PBE+D3 gives the (110) surface plane of MgCdSe2 (space group I-42d) (12.7-Å-thick slab) (remark: doubtful: it includes the strain energy of another functional's geometry) a surface energy of 0.54 J/m².
r2SCAN meta-GGA gives the (001) surface plane of InCl (indium(I) chloride) (space group Cmcm) (15.8-Å-thick slab) a surface energy of 0.14 J/m².
AM05 predicts that the (010) surface plane of CdHg2Te3 (space group Imm2) (13.8-Å-thick slab) (remark: doubtful: it includes the strain energy of another functional's geometry) has a surface energy of 0.21 J/m².
GGA-PBEsol gives the (11-20) surface of InGaPSb (space group R3m) (4.2 Å film) a surface energy of 0.49 J/m².
GGA-PBE predicts that the (100) surface plane of YNbO4 (yttrium niobate) (space group P21) (10.4-Å-thick slab) has a surface energy of 0.84 J/m².
SevenNet-0 (machine-learned potential) predicts that the (010) surface of TiNbO4 (space group Cmmm) (13.6 Å film) has a surface energy of 0.53 J/m².
GGA-PBE gives the (001) surface of Ni (space group Fm-3m) (15.8 Å film) a surface energy of 2.26 J/m². In the lab, Ni (Fm-3m) shows a mean surface energy of 2.28 J/m².
r²SCAN+SOC gives the (100) surface plane of BaSi (barium monosilicide) (space group Cmcm) (12.3-Å-thick slab) (remark: doubtful: it includes the strain energy of another functional's geometry) a surface energy of 0.90 J/m².
r2SCAN meta-GGA predicts that the (100) surface plane of InAlP2 (space group P-4m2) (10.0-Å-thick slab) has a surface energy of 0.86 J/m².
GGA-PBEsol predicts that the (11-20) surface plane of MgHgZn3S5 (space group R3m) (3.9-Å-thick slab) has a surface energy of 0.35 J/m².
GGA-PBE predicts that the (110) surface plane of SnGeSeTe (space group P4mm) (8.9-Å-thick slab) (remark: doubtful: it includes the strain energy of another functional's geometry) has a surface energy of 0.19 J/m².
r2SCAN meta-GGA predicts that the (100) surface plane of Mn2Fe2Co (space group C2/m) (5.7-Å-thick slab) (remark: doubtful: it includes the strain energy of another functional's geometry) has a surface energy of 1.83 J/m².
GGA-PBEsol gives the (10-10) surface plane of hexagonal InGaO3 (space group P63/mmc) (8.6-Å-thick slab) a surface energy of 1.07 J/m².
GGA-PBE predicts that the (11-20) surface plane of RbCd4As3 (space group R-3m) (11.2-Å-thick slab) (remark: doubtful: it includes the strain energy of another functional's geometry) has a surface energy of 0.40 J/m².
GGA-PBEsol gives the (100) surface plane of CuBiOTe (space group P4/nmm) (10.0-Å-thick slab) a surface energy of 0.44 J/m².
GGA-PBE gives the (001) surface plane of MgCuO2 (space group I41/amd) (6.8-Å-thick slab) a surface energy of 0.58 J/m².
GGA-PBEsol gives the (001) surface plane of Fe (iron) (space group Fm-3m) (18.7-Å-thick slab) (remark: doubtful) a surface energy of 3.84 J/m². Experiment gives Fe (Im-3m) a mean surface energy of 2.17 J/m².
GGA-PBE predicts that the (001) surface of Ti2C (space group Fd-3m) (8.6 Å film) has a surface energy of 1.92 J/m².
MACE-MPA-0 (machine-learned potential) gives the (001) surface of GeSiO4 (space group P2/c) (7.0 Å film) a surface energy of 1.40 J/m².
GGA-PBEsol gives the (100) surface plane of LaSn2 (space group Cmmm) (9.1-Å-thick slab) a surface energy of 0.86 J/m².
PBE+D3 predicts that the (001) surface plane of pyrite-type copper disulfide (8.6-Å-thick slab) (remark: doubtful: it includes the strain energy of another functional's geometry) has a surface energy of 0.51 J/m².
GGA-PBEsol gives the (010) surface plane of Ge2Sb2Te5 (GST) (space group Cm) (12.2-Å-thick slab) (remark: doubtful: it includes the strain energy of another functional's geometry) a surface energy of 0.27 J/m².
MACE-MPA-0 (machine-learned potential) predicts that the (010) surface plane of Ti2SiGe (space group C2/m) (5.5-Å-thick slab) (remark: doubtful) has a surface energy of 1.68 J/m².
DFT-LDA gives the (11-20) surface plane of Zn3S2Se (space group P3m1) (5.8-Å-thick slab) (remark: doubtful: it includes the strain energy of another functional's geometry) a surface energy of 0.62 J/m².
GGA-PBE gives the (001) surface plane of Na2CuInP2 (space group P-4m2) (7.1-Å-thick slab) a surface energy of 0.24 J/m².
GGA-PBEsol gives the (111) surface plane of Co (cobalt) (space group Fm-3m) (8.0-Å-thick slab) a surface energy of 2.44 J/m². When Co (Fm-3m) is measured, the mean surface energy is 1.95 J/m² (solid-vapour, near melting point).
GGA-PBEsol gives the (100) surface of InAl2SbAs2 (space group Imm2) (10.5 Å film) a surface energy of 0.61 J/m².
r²SCAN+rVV10 gives the (010) surface of InScAl2O6 (space group P21/c) (10.3 Å film) a surface energy of 1.22 J/m².
PBE+D4 gives the (11-20) surface plane of PbSb2O6-type calcium metaantimonate (space group P-31m) (7.9-Å-thick slab) (remark: doubtful: it includes the strain energy of another functional's geometry) a surface energy of 1.48 J/m².
PET-OMAD-S (machine-learned potential) predicts that the (110) surface plane of MgCdO2 (space group P4/mmm) (11.5-Å-thick slab) has a surface energy of 0.56 J/m².
GGA-PBEsol predicts that the (001) surface plane of Pt3Ag2 (space group C2/m) (13.5-Å-thick slab) has a surface energy of 1.50 J/m².
PET-OMat-S (machine-learned potential) predicts that the (11-20) surface plane of PtSeTe (space group P3m1) (7.8-Å-thick slab) has a surface energy of 0.79 J/m².